Simulation summary

At the HSE06 hybrid DFT level, substitutional phosphorus on the silicon site complexed with a silicon vacancy in 4H-SiC (space group P6_3mc) (4H polytype, charge -1, spin 1, on the hexagonal site of Si and the quasi-cubic site of Si, about Cs symmetry, nucleus: P with 4 C at 1.69 to 1.86 Å, part of the defect, 3.73 Å from the atom with the most spin) shows a local spin population from Voronoi analysis of -0.001 electrons. At the PBEsol on HSE06 geometries level, substitutional arsenic on the nitrogen site in β-Si3N4 (charge +1, spin 1/2, on the N site with 3 Si at a mean 1.73 Å, about C3h symmetry, nucleus: Si with 3 N at 1.70 to 1.71 Å and 1 As at 2.18 Å, 2.18 Å from the atom with the most spin, mean of 3 alike) (remark: this charge is never the stable one) shows a local spin population from Voronoi analysis of 0.016 electrons. At the PBEsol on HSE06 geometries level, substitutional nitrogen on the oxygen site in rutile SnO2 (space group P4_2/mnm) (charge +3, spin 1, about C1 symmetry, nucleus: Sn with 5 O at 1.97 to 2.07 Å, 2.56 Å from the atom with the most spin) (remark: this charge is never the stable one) shows a local spin population from Voronoi analysis of 0.014 electrons. According to r2SCAN on HSE06 geometries, substitutional fluorine on the oxygen site complexed with a gallium vacancy in beta-Ga2O3 (space group C2/m) (charge 0, spin 1, on the Ga site with 4 O at a mean 1.84 Å and the O site with 3 Ga at a mean 1.91 Å, about C1 symmetry, nucleus: F with 2 Ga at 1.95 to 1.97 Å, part of the defect, 6.33 Å from the atom with the most spin) has a local spin population from Voronoi analysis of 0.001 electrons. At the HSE06 hybrid DFT level, a native oxygen interstitial complexed with a native oxygen interstitial in monoclinic HfO2 (space group P2_1/c) (charge -1, spin 1/2, about C1 symmetry, nucleus: Hf with 7 O at 2.05 to 2.25 Å, 3.02 Å from the atom with the most spin) (remark: this charge is never the stable one) shows a local spin population from Voronoi analysis of -0.010 electrons, a p contribution to the site's PAW-sphere spin magnetisation of -0.001 electrons and a d-orbital spin population in the atom's PAW sphere of -0.009 electrons. According to HSE06 hybrid DFT, substitutional platinum on the zinc site in ZnO (charge +1, spin 1/2, about Cs symmetry, nucleus: Pt with 5 O at 2.03 to 2.21 Å, part of the defect and with the most spin) has a local spin population from Voronoi analysis of 0.602 electrons, a s-orbital spin population in the atom's PAW sphere of 0.018 electrons, a p contribution to the site's PAW-sphere spin magnetisation of 0.007 electrons and a d-orbital spin population in the atom's PAW sphere of 0.511 electrons. According to PBEsol on HSE06 geometries, the arsenic–vacancy pair in Si (charge 0, spin 1/2, about Cs symmetry, nucleus: Si with 3 Si at 2.36 to 2.49 Å, 3.66 Å from the atom with the most spin, mean of 2 alike) has a local spin population from Voronoi analysis of 0.029 electrons. At the PBEsol on HSE06 geometries level, a germanium–silicon divacancy in zinc-blende SiGe (an ordered alloy, charge -2, spin 1, about Cs symmetry, nucleus: Si with 4 Ge at 2.40 to 2.44 Å, 4.33 Å from the atom with the most spin, mean of 4 alike) (remark: not a gapped ground state in this method) shows a local spin population from Voronoi analysis of 0.053 electrons. According to DD-PBE0 on HSE06 geometries, an indium–phosphorus divacancy in InP (charge -1, spin 1/2, about C3v symmetry, nucleus: P with 4 In at 2.53 to 2.61 Å, 2.53 Å from the atom with the most spin, mean of 6 alike) (remark: this charge is never the stable one) has a local spin population from Voronoi analysis of 0.019 electrons. At the r2SCAN on HSE06 geometries level, Cu on Hf's site in HfZrO4 (space group Pc) (polar orthorhombic phase, Hf and Zr in alternate (001) planes, charge -2, spin 1/2, about C1 symmetry, nucleus: Hf with 7 O at 2.04 to 2.30 Å, 3.65 Å from the atom with the most spin) shows a local spin population from Voronoi analysis of 0.002 electrons. According to r2SCAN on HSE06 geometries, a silicon vacancy complexed with hydrogen at an interstitial site in sinoite (Si2N2O) (charge -2, spin 1/2, about C1 symmetry, nucleus: Si with 1 O at 1.62 Å and 3 N at 1.69 to 1.75 Å, 1.69 Å from the atom with the most spin) has a local spin population from Voronoi analysis of -0.002 electrons. According to HSE06 hybrid DFT, substitutional sodium on the gallium site in GaN (charge +1, spin 3/2, about C3v symmetry, nucleus: Ga with 4 N at 1.94 to 1.95 Å, 3.45 Å from the atom with the most spin, mean of 3 alike) has a local spin population from Voronoi analysis of -0.002 electrons, a s-orbital spin population in the atom's PAW sphere of -0.001 electrons and a p contribution to the site's PAW-sphere spin magnetisation of -0.001 electrons. According to DD-PBE0 on HSE06 geometries, substitutional tin on the silicon site complexed with fluorine at an interstitial site in alpha-quartz SiO2 (space group P3_221) (charge 0, spin 1/2, about C1 symmetry, nucleus: Si with 4 O at 1.60 to 1.62 Å, 3.98 Å from the atom with the most spin) (remark: HSE06, which gave the structure, may spread the hole too far) has a local spin population from Voronoi analysis of 0.000 electrons. According to r2SCAN on HSE06 geometries, Cr on Ga's site in InGaZnO4 (space group P2/m) (Ga and Zn ordered in rows, charge +2, spin 1/2, about Cs symmetry, nucleus: In with 6 O at 2.13 to 2.27 Å, 3.61 Å from the atom with the most spin, mean of 2 alike) has a local spin population from Voronoi analysis of 0.003 electrons. According to PBEsol on HSE06 geometries, substitutional fluorine on the oxygen site in hexagonal La2O3 (space group P-3m1) (charge 0, spin 1/2, on the O site with 6 La at a mean 2.73 Å, about C3v symmetry, nucleus: La with 7 O at 2.33 to 2.75 Å, 3.86 Å from the atom with the most spin, mean of 3 alike) (remark: this charge is never the stable one; the defect's images may have set the spin's place) has a local spin population from Voronoi analysis of 0.009 electrons. At the DD-PBE0 on HSE06 geometries level, Si on Hf's site in HfSiO4 (space group I41/amd) (charge +2, spin 1, about C1 symmetry, nucleus: Si with 5 O at 1.70 to 1.91 Å and 1 Si at 2.52 Å, part of the defect, 2.68 Å from the atom with the most spin) (remark: a lower, rearranged state exists) shows a local spin population from Voronoi analysis of -0.004 electrons.